Computed values

At the rev-vdW-DF2 level, an ordered monolayer of the carboxylic acid C7H6O2 (R-COOH → RCOO* + H*, R = phenyl, H* on a surface anion) on bare tetragonal SrTiO3(001), TiO2-ended (2.2 molecules per nm², 2 per cell) (remark: this kind of calculation missed its lab check; such tilts were far too large) shows a mean chain tilt from the substrate normal of 25 deg.

According to r2SCAN + harmonic transition-state theory, Cl hopping between interstitial positions in Ti2CN in I4_1/amd (Cl on the C site with that atom kicked out in the ground state, along the fastest diffusion direction, [001], HCl and H2 at 1 bar each, assuming a dilute solution and no compound formation) (remark: not checked against measurements; the lowest interstitial has a host atom off its site, which may take a high barrier to reach; in the undisturbed crystal it would dissolve less, bind to vacancies much more strongly and perhaps move faster; the small cell strains the interstitial, raising its energy; the small cell strains the saddle, raising its energy; a lower path may have been missed; reaching this path from the most stable site may cost more) has a log₁₀ of the permeability Φ (atoms m⁻¹ s⁻¹) at 100 °C of -144.1, a log₁₀ of the permeability Φ (atoms m⁻¹ s⁻¹) at 400 °C of -72.4 and a log₁₀ of the permeability Φ (atoms m⁻¹ s⁻¹) at 800 °C of -39.1.

According to r2SCAN on r2SCAN+rVV10 geometries, a C atom (in C2H5O; bonded to 2 H, O and C) of reacted EtOH (split into C2H5O (on Hf) and H (on O)) on bare amorphous HfO2 (coverage 0.84 per nm²) (remark: one small patch, and a learned potential made the glass; other products may be lower) has an initial-state Bader charge of C (no core hole) of 0.55 e, a Bader charge of C with the core hole (hole charge included) of -0.54 e and an adsorbate's uptake of Bader electrons in response to core ionisation (overstates the charge transfer) of 0.16.

According to HSE06, the Ga_{Si}-Se_{Si} associate in elemental silicon (Si) (charge 0, spin 1/2, about C3v symmetry, nucleus: Ga with 3 Si at 2.38 Å and 1 Se at 2.63 Å, part of the defect, 4.11 Å from the atom with the most spin) (remark: probably depends on the cell's size; the isotropic part lacks core polarization) has an isotropic hf interaction constant a of ⁶⁹Ga of 7.24 MHz and an anisotropic part (A∥ − a_iso)/2 of the ⁶⁹Ga hyperfine interaction of 5.85 MHz.

According to PBEsol on HSE06 geometries, S on N's site next to a vacancy of Ga in wurtzite GaN in P63mc (charge -1, spin 1/2, about C1 symmetry, nucleus: Ga with 4 N at 1.93 to 1.96 Å, 1.93 Å from the atom with the most spin) (remark: the isotropic part lacks core polarization) has an isotropic hf interaction constant a of ⁶⁹Ga of -76.1 MHz and an anisotropic part (A∥ − a_iso)/2 of the ⁶⁹Ga hyperfine interaction of 1.29 MHz.

At the r2SCAN ΔSCF on r2SCAN+rVV10 geometries level, a Cl atom (in Cl2HSi; bonded to Si; Cl-Si 2.02 Å) of reacted SiHCl3 (split into Cl2HSi (on O) and Cl (on In)) on bare (111) slab of bixbyite-phase In2O3 (adsorbate coverage of 0.56 per nm²) (remark: not checked against measurements; other products may be lower) shows a Cl 2p3/2 core-level shift (CLS) from the line of Cl bound to Si in gas-phase SiHCl3 of -0.93 eV, an initial-state component of the Cl 2p3/2 binding energy shift with respect to Cl bound to Si in gaseous SiHCl3 of 0.12 eV and a Cl 2p3/2 BE shift due to final-state effects, referenced to Cl bound to Si in SiHCl3 vapor of -1.05 eV.

According to PBEsol on HSE06 geometries, the La_{Zr}-La_{Zr} associate in ordered Hf0.5Zr0.5O2 in Pc (polar orthorhombic phase, Hf and Zr in alternate (001) planes, charge -1, spin 1/2, about C1 symmetry, nucleus: Hf with 7 O at 2.00 to 2.36 Å, 2.08 Å from the atom with the most spin) (remark: this charge is never the stable one; the isotropic part lacks core polarization) has an A_iso(¹⁷⁷Hf) of -15.6 MHz and a dipolar ¹⁷⁷Hf hyperfine coupling constant T (A∥ = a_iso + 2T) of -0.67 MHz.

According to HSE06, an Al vacancy near the heterointerface of Al0.25Ga0.75N grown pseudomorphically on GaN(0001) (3.5-Å depth in Al0.25Ga0.75N relative to interface 2, where Al0.25Ga0.75N meets the (000-1) N-face of GaN, 4 bonds to N) (remark: one site in one model; this method missed its lab check) has an isotropic HFCC (14N) of the atom with the largest spin population, charge state -2 of 38.1 MHz.

According to RPBE//r2SCAN+rVV10, the etch step *AlCl + HCl(g) → *AlCl-Cl + H (on 1 Cl) (HCl splitting its H-Cl bond; once the site has reacted with 1 HCl) on pristine amorphous Al2O3 (Al site with starting neighbours O 1.71 Å, O 1.79 Å, O 1.82 Å, Cl 2.11 Å, cell area 1.11 nm²) (remark: not checked against measurements; a lower path may exist; one patch of a glass that a learned potential made) has an activation barrier relative to the adsorbed reactants of 0.81 eV and a transition state energy E_TS referenced to the free reactants of 0.67 eV.

According to HSE06 on r2SCAN+rVV10 geometries, a van der Waals bilayer of MoSSe in AbA BcB registry with the S sides of its two S-Mo-Se layers facing each other (under a normal load of 2 GPa, stacking sequence read from the bottom, uppercase = anion) (remark: not checked against measurements) has a computed bandgap of 1.20 eV.

At the LAK ΔSCF on r2SCAN geometries level, an O atom (of a hydroxyl; neighbours In at 2.29 Å (which has 6 O), In at 2.40 Å (6 O), In at 2.44 Å (6 O); H at 0.981 Å; 0.98 Å from the defect) at interstitial H (charge +1; as a hydroxyl; nearest metals In at 2.5 Å, In at 2.7 Å, In at 2.9 Å, In at 3.2 Å and In at 3.3 Å) in a-InGaO (In:Ga = 3:1) (remark: a learned potential made the glass; without the cell's charged background, about 0.2 eV higher per unit of positive charge) shows an oxygen 1s core-level binding energy minus its mean value in the film without defects of 1.51 eV.

At the PBEsol ΔSCF on r2SCAN+rVV10 geometries level, a W atom (in Cl4W; bonded to 4 Cl, and to 4 W of the surface) of reacted WCl6 (split into Cl4W (on W) and 2 × Cl (on W)) on uncovered (110) face of tungsten (adsorbate coverage of 0.88 per nm²) (remark: not checked against measurements; other products may be lower; less sure for a transition metal in a compound) shows a W 4f7/2 BE shift from W with 6 bonded Cl neighbors in WCl6 vapor (WF of the adsorbate-free surface added) of -6.05 eV.

According to ωB97M(2) with measured sublimation enthalpies and rev-vdW-DF2's formation energy of the solid, the reaction 1/2 [ScCl3]2(g) + 5/2 SiH2Cl2(g) → ScSi(s) + 3/2 SiHCl3(g) + 7/2 HCl(g) (remark: the same calculation in ωB97M-V missed its lab check) has a ΔH_rxn(298 K) of 3.60 eV.

According to r²SCAN, Ga hopping between interstitial positions in c-boron nitride (path: the lowest for long-range travel, charge +1) (remark: a rival form or path lies close; not checked against measurements) has a lowest principal value of the migration dipole tensor, P_saddle − ⟨P_ground⟩ with the ground state averaged over its orientations (positive when it dilates the lattice) of -29.3 eV, a second-largest eigenvalue of the migration dipole tensor P_sad − ⟨P_gs⟩, ground state averaged over its orientations, positive sign for dilation of -5.3 eV and a largest principal value of the saddle-point elastic dipole tensor relative to the orientationally averaged ground-state dipole tensor (positive for lattice expansion) of 36.1 eV.

According to LAK on r2SCAN geometries, F-43m SiGe containing 3.7×10²⁰ cm⁻³ of Cd_Ge defects (1.56% of Ge sites) (ordered alloy, periodic dopants in charge state q = 0, undoped lattice parameters from r2SCAN, w/o SOC) (remark: not checked against measurements; its carriers are neither clearly free nor bound; the valence band edge is ill-defined) has a computed average minority-spin in-gap impurity band energy relative to the VBM of 0.20 eV, a computed low-energy edge of the spin-minority impurity band (IB) in the forbidden gap, measured from the VB top of 0.03 eV, a computed upper edge of the minority-spin impurity band in the gap, measured from the valence band maximum of 0.38 eV, a band filling of the minority-spin impurity states in the gap of 19 %, a Cd character of the minority-spin in-gap impurity band of 16 % and a combined contribution of the sites adjacent to the Cd dopant to the spin-minority defect band in the gap of 25 %.

According to HSE06, the Be_{Al}-Zr_{Al} associate in aluminium nitride (AlN) (charge-state-specific ground-state geometry) (remark: not checked against measurements) has a ΔV_rel (q = +1, E_F = E_V) of 6.6 Å3, a relaxation volume in charge state +1 with the Fermi level at the conduction band minimum of 13.6 Å3, a dE_f/dε_∥ ((001) biaxial strain, tension positive, charge state +1, E_F = E_VBM) of -44 meV/%, a strain derivative of the defect formation energy for uniaxial stress along [100] (tensile strain positive), charge state +1, E_F at the VBM, minimum over defect orientations of -18 meV/% and a max ∂E_form/∂ε for [100] uniaxial stress, tension positive, maximum taken over orientations, charge state q = +1, ε_F = VBM of -14 meV/%.

At the r2SCAN+rVV10 level, the reaction O-SnCl* + Sb(SiMe3)3 → O-Sn(Sb(SiMe3)2)* + SiMe3Cl (ligand swap with a co-reactant; following O-H* + SnCl2 → O-SnCl* + HCl; the grafted Sn is bonded to one O and one OH of the surface) on α-cristobalite SiO2(101) with 4.9 single silanols per nm² (1.63 nm² cell) shows a net charge of the reacting Sn atom from Bader analysis of the transition state of 1.14 e, a net charge of the reacting Cl atom from Bader analysis of the transition state of -0.70 e, a net charge of the reacting Sb atom from Bader analysis of the transition state of -0.54 e and a net charge of the reacting Si atom from Bader analysis of the transition state of 2.61 e.

According to PBE0-D3(BJ)//ωB97X-D3(BJ), the reactant complex of the gas-phase abstraction Al(C2H5)3 + CF3 → Al(CH3CH)(C2H5)2 + CHF3 (doublet) (remark: not checked against measurements) has a H_rel (298 K, separated reactants as zero) of -74.6 kJ/mol.

According to HSE06, an O atom (bonded to 2 Si at 1.64 to 1.65 Å with an angle of 115°; 4.7 Å from the defect's centre; 1.4 Å into the amorphous SiO2 from the interface) at an O vacancy (charge 0; 5.2 Å into the amorphous SiO2 from the interface) in a stack of SiO2 on the Si3N4 substrate (remark: one small model of the interface) has a ground-state intrinsic atomic orbital charge q_IAO of O of -0.89 e.

At the binary-encounter-Bethe (BEB) theory on Hartree-Fock orbitals with an ωB97M-V threshold level, gaseous ScI2 (name: scandium diiodide) (remark: not checked against measurements; its ionization threshold is unsure) shows an electron-impact TICS at 8 eV of 0.0263 Å², an electron-impact TICS at 10 eV of 0.163 Å², an electron-impact TICS at 12 eV of 2.19 Å², an electron-impact TICS at 15 eV of 5.44 Å², an electron-impact TICS at 20 eV of 9.23 Å² and an electron-impact TICS at 30 eV of 13.0 Å².

At the harmonic transition-state theory on optB88-vdW//rev-vdW-DF2 level, the reaction CO* → C* + O* on Al/Co-terminated CoAl(110) precovered with 6.6 AlCl per nm² (0.91 nm² cell) (remark: the same calculation in rev-vdW-DF2 missed its lab check on clean surfaces' barriers) shows a log10 of the forward rate coefficient in s⁻¹ at 200 °C of -10.2, a log10 of the forward rate coefficient in s⁻¹ at 300 °C of -6.4, a log10 of the forward rate coefficient in s⁻¹ at 400 °C of -3.7 and a 300 °C reverse rate constant per site at unit coverages, log10(k/s⁻¹) of -1.0.

According to PBE0-D3(BJ)//ωB97X-D3(BJ), the gas-phase oxidative addition Cu(hfac) + HCl → CuH(hfac)Cl (hfac: hexafluoroacetylacetonate) (remark: the same calculation in ωB97M-V missed its lab check on transition metals' reaction enthalpies; a species has a lower, rearranged form; a species is a high-lying triplet, not what would really form) has a H(products) − H(reactants) at 298 K of 135.5 kJ/mol.

According to r2SCAN+rVV10, Sr/Nb co-substituted Hf0.5Zr0.5O2 (monoclinic, P21/c) with cation fractions of 6.25% and 12.5%, respectively (unstressed, disorder represented by a single Hf13Zr13Nb4Sr2O64 quasirandom cell) has a mean Z* of Nb of 6.08 e, a mean Z* of Hf of 5.24 e, a mean Z* of Zr of 5.32 e, a mean Z* of Sr of 2.64 e and a mean Z* of O of -2.61 e.

According to r2SCAN+rVV10, SiMe3(NHSiMe3) adsorbed on bare β-Si3N4(0001) (coverage 0.67 per nm², intact) (remark: the surface is metastable, as it has a lower form; at best metastable, as a reacted form is lower in r2SCAN+rVV10) has a surface deformation energy of 0.64 eV, an adsorbate distortion energy of 1.16 eV, an adsorbate-surface interaction energy E_int at the adsorbed geometry of -3.89 eV and an adsorption energy contribution from nonlocal vdW correlation of -0.71 eV.

According to HSE06-D3(BJ) on r2SCAN+rVV10 geometries, one carbon atom on free-standing monolayer hexagonal BN with a six-atom pore (one missing hexagon) (remark: barely checked against measurements) has a binding energy at the most stable site (relative to the free atom, positive if bound) of 6.32 eV and a lowest-energy-site energy relative to adsorption on the pristine layer of -5.32 eV.

According to r²SCAN, a Ga atom (with a share of the trapped electrons; neighbours O at 1.88, 2.00, 2.08 and 2.13 Å; nearest metal In at 2.86 Å; 1.88 Å from the defect) at an O vacancy holding one H (charge -1; as H on metal; the missing O was bonded to 2 In and 1 Ga; nearest metals In at 1.9 Å, Ga at 1.9 Å, In at 2.4 Å, Zn at 2.6 Å and Zn at 3.3 Å) in amorphous In-Ga-Zn oxide (In:Ga:Zn = 2:1:3) (remark: not checked against measurements; a learned potential made the glass; it may ionize in a larger cell; metals trap two of the electrons, and in HSE06 such forms are almost never as stable as charge +1; without the cell's charged background, about 0.2 eV higher per unit of positive charge; with the core hole its sign may differ) has a Ga 1s BE shift (initial state only) vs. mean Ga BE of the defect-free film of 0.13 eV and a change in the atom's initial-state Ga 1s binding energy on introducing the defect of 0.26 eV.

At the ωB97M-V/SMD//B3LYP-D4 level, the aqueous cleavage of the Si-O bond of Si(OH)F2-OH by F⁻ with NH4⁺ (associative route in 1 M pre-associated etchant with 3 extra explicit solvent waters, an alternative to the lowest-lying route located) (remark: this method missed its lab check) shows a Gibbs free energy barrier at 25 °C (largest rise from the reactants or any preceding minimum) of 62.5 kJ/mol.

According to ωB97M-V/SMD//B3LYP-D4 with no outer waters, aqueous [Hf(C6H4O2)(OH)(H2O)4]⁺ (pentagonal bipyramidal, singlet, ligand bound by 2 phenolic O; ligand, in any protonation state: catecholate) has a lowest Wiberg bond order from Hf to the ligand's phenolic O of 0.66, a highest Wiberg bond order from Hf to the ligand's phenolic O of 0.67, a Wiberg bond index (WBI) between Hf and the hydroxo ligand of 0.88, a lowest Hf–H2O bond order (Wiberg) of 0.31 and a max. WBI(Hf–OH2) of 0.36.

According to HSE06, interstitial O near the interface of HfO2/SiO2 on Si(110) (0.4 Å into the Si from interface 1, the upper (110) face of Si against SiO2, bonded to 2 Si at charge 0, bonded to 2 Si at charge -2) (remark: one site in one model; its depth differs with its charge) has a total spin magnetization in charge state -2 of 0.00 Bohr magnetons, an O–Si bond length, the shortest bond of the O atom, in charge state -2 of 1.640 Å and an intrinsic atomic orbital (IAO) partial charge of O in charge state -2 of -0.94 e.

According to r2SCAN with half a core hole, an O atom (neighbours Ga at 1.81 Å (which has 4 O), In at 2.10 Å (6 O), In at 2.27 Å (5 O); 3.37 Å from the defect) at an O vacancy (charge 0; the missing O was bonded to 4 In; nearest metals In at 1.8 Å, In at 1.9 Å, In at 1.9 Å, In at 3.6 Å and In at 3.7 Å) in amorphous In-Ga-Zn-O (In:Ga:Zn = 5:1:3) (remark: such values missed their lab check; a learned potential made the glass) has an O K-edge absorption onset shift relative to the same atom without the defect of 0.13 eV and a centre-of-gravity shift of the O K-edge absorption spectrum with respect to the same atom in the defect-free cell of 0.27 eV.

According to HSE06 (partly with r2SCAN force constants) + T-matrix and Boltzmann transport, Sc on C's site in 4H-SiC in P63mc (4H polytype, hexagonal (h) C site, charge +3, 2 unpaired electrons, Sc relaxed off the site, like an interstitial beside a vacancy, no free-carrier scattering, 1e20 defects/cm³, 300 K, relaxation-time approximation) (remark: the same calculation in r2SCAN missed its lab check on dopants that give free carriers; the defect's scattering is probably a little low; leaves out scattering by the defect's spin or reorientation; from a small supercell, whose images affect the defect strongly) has a frequency below which phonons carry 50% of the heat of 2.1 THz and a MFP at the 50% point of the phonon thermal conductivity accumulation function of 2400 nm.

According to one-shot HSE06 on r2SCAN+rVV10 orbitals and geometries, an unsupported (0001) film of hexagonal (P-3m1) La2O3, 4 cation layers thick (indexed using lattice parameters 3.9, 3.9 and 6.1 Å, applied biaxial strain of -2%, nothing adsorbed) (remark: this method missed its lab check; the k-mesh can miss a band edge) has a mean bulk-based ionization potential (IP) of the top and bottom surfaces of 6.67 eV.